CdCuGeSiO6 (R3)
functional: DFT-PBEsol
net magnetization: 0.1 μB per atom